Simulation summary

| Compound | Space group | System | Method | Remark | Overall reaction energy, normalized per atom removed [eV] |
|---|---|---|---|---|---|
| solid HfF4 | C2/c | etch reaction HfF4(s) + 2 N2H4(g) → HfF4(N2H4)2(g) | HSE06-D3(BJ)//r2SCAN+rVV10 | only r2SCAN+rVV10 has a lab check's verdict | 0.23 |